Al2PdSe4 [#121] | PBEsol | density of states within about 0.2 eV of the Fermi level: 0.581 states/eV per atom
SnBa2F6 [#71] | HSE06 | theoretical band gap: 5.12 eV
Lu2Ge2O7 [C2/m] | PBEsol | elastic Debye temperature: 386.5 K
ordered Mg0.75Zn0.25O [#221], -1.5% [111] uniaxial strain | PBEsol | volume: 9.4 Å³/atom
Ga3CuBa [#107] | PBEsol | bulk modulus: 61 GPa
BiNbO4 [I41/a] | PBEsol | electron effective mass: 0.97 m_e
AlGa2PAs2 [#119] | LDA | lowest optical phonon at the zone centre (negative if imaginary): 79.77 cm⁻¹
AlZn3 [#139] | PBEsol | lowest optical phonon at the zone centre (negative if imaginary): 112.3 cm⁻¹ | resistivity from phonons at 300 K (in the basal plane): 4.100 μΩ cm | resistivity from phonons at 300 K (along c): 4.460 μΩ cm | electron-phonon coupling constant λ: 0.494 | electrons' mean free path at 300 K: 14.27 nm
Sn3Fe6TiHf2 [#71] | r2SCAN | highest zone-centre vibration of the computed cell: 279.2 cm⁻¹ | energy of mixing from TiFe2Sn and HfFe2Sn in the Fm-3m structure: 7.021 meV/atom
ordered Ge0.2Si0.8 [#12] | LDA | volume: 20.3 Å³/atom
RhTaTi2 [#123] | PBEsol+DMFT | theoretical band gap: 0.00 eV
BeMgSn2As4 [I-42m] | PET-OMAD-S (machine-learned potential) | formation energy: -0.20 eV/atom
ordered In0.75Ga0.25Se [#160] | HSE06+D3(BJ) | formation energy: -0.59 eV/atom
GaPtTa [#216] | r2SCAN | formation energy: -0.70 eV/atom
ordered Hf0.5Zr0.5GeO4 [#65] | PET-MAD-S 1.6 (machine-learned potential) | lowest optical phonon at the zone centre (negative if imaginary): 81.92 cm⁻¹
InCuNi2 [#123] | optB86b-vdW | volume: 13.1 Å³/atom
TiGe2 (titanium digermanide) [#139], same cell size and shape as WGe2 | HSE06 | theoretical band gap: 0.00 eV [experiment: unstrained TiGe2 (Fddd): band gap = 0 eV (metallic, no gap)]
CdSe (cadmium(II) selenide) [#136] | WC (remark: without LO-TO splitting) | highest zone-center phonon: 207 cm-1
ordered Mg0.25Cd0.25Zn0.5S [#121] | PBEsol | elastic constant C13: 58.61 GPa | elastic constant C33: 92.30 GPa | elastic constant C44: 33.13 GPa | Poisson's ratio (Hill average): 0.341 | longitudinal speed of sound in a polycrystal: 5.103 km/s | transverse speed of sound in a polycrystal: 2.507 km/s
NbTi2Sb [#123] | optB88-vdW | volume: 18.4 Å³/atom
ordered Mg0.5Zn0.5Zr2 [#123] | HSE06 | theoretical band gap: 0.00 eV
Al2RuPt [#225] | r2SCAN | volume: 13.5 Å³/atom
La3In2 [Immm] | PET-OMAD-S (machine-learned potential) (remark: without LO-TO splitting) | highest zone-center phonon: 156 cm-1
ordered Sr0.5Ca0.5Sb2 [#2] | PBEsol | density of states within about 0.4 eV of the Fermi level: 0.315 states/eV per atom | shear modulus (Hill average): 20.82 GPa | Young's modulus (Hill average): 51.93 GPa | highest zone-centre vibration of the computed cell: 175.3 cm⁻¹ | energy of mixing from SrSb2 and CaSb2 in the P21/m structure: 9.140 meV/atom | Poisson's ratio (Hill average): 0.247